DFT results

formula, space group, system, theory, result
post-perovskite MgGeO3, -, P(i) defect, "the study of a defect (r2SCAN, against HSE06's band edges, with one trapped carrier's self-interaction removed)", mid-gap defect formation energy in the most favourable chemical-potential limit 4.42 eV
chalcopyrite MgGeAs2, -, Sb(Ge) defect, "the study of a defect (r2SCAN, against HSE06's band edges)", mid-gap defect formation energy in the most favourable chemical-potential limit 0.76 eV
Cd4Te2SeS, I-42m, F(i) defect, "the study of a defect (r2SCAN+rVV10, against HSE06's band edges)", mid-gap defect formation energy in the most favourable chemical-potential limit 0.46 eV; interstitial formation energy at mid-gap (elemental reference) -2.82 eV
Au2(SeO3)2(SeO4), Cmc2_1, N(O) defect, "the study of a defect (r2SCAN+rVV10, against HSE06's band edges)", mid-gap defect formation energy in the most favourable chemical-potential limit 2.67 eV
wurtzite BeO, -, N(O) defect, "the study of a defect (r2SCAN, against HSE06's band edges)", mid-gap defect formation energy in the most favourable chemical-potential limit 0.68 eV
Sb2Te3, C2/m, S(i) defect, "the study of a defect (r2SCAN+rVV10, against HSE06's band edges)", mid-gap defect formation energy in the most favourable chemical-potential limit 1.57 eV; interstitial formation energy at mid-gap (elemental reference) 1.11 eV
c-Si, -, vanadium at a substitutional site, "the study of a defect (r2SCAN, against HSE06's band edges)", mid-gap defect formation energy in the most favourable chemical-potential limit 3.93 eV
Cu2ZnSnTe2Se2, C2, Cu(i) defect, "the study of a defect (r2SCAN+rVV10, against HSE06's band edges)", mid-gap defect formation energy in the most favourable chemical-potential limit 0.94 eV; interstitial formation energy at mid-gap (elemental reference) 0.94 eV
Zr3O3N2, Cmcm, V(N) defect, "the study of a defect (r2SCAN, against HSE06's band edges)", mid-gap defect formation energy in the most favourable chemical-potential limit 1.76 eV
Pb3O4, P4_2/mbc, C(i) defect, "the study of a defect (r2SCAN, against HSE06's band edges)", mid-gap defect formation energy in the most favourable chemical-potential limit 3.51 eV; interstitial formation energy at mid-gap (elemental reference) -0.24 eV
CdZn2Se3, Cc, Ag(Cd) defect, "the study of a defect (r2SCAN+rVV10, against HSE06's band edges, with one trapped carrier's self-interaction removed)", "mid-gap defect formation energy in the most favourable chemical-potential limit 0.33 eV; defect formation energy E_f (most stable site, EF at mid-gap, growth conditions favoring the defect) 0.33 eV"
HgZn3Se4, Pmn2_1, O(Se) defect, "the study of a defect (r2SCAN+rVV10, against HSE06's band edges)", "mid-gap defect formation energy in the most favourable chemical-potential limit 0.92 eV; defect formation energy E_f (most stable site, EF at mid-gap, growth conditions favoring the defect) 0.92 eV"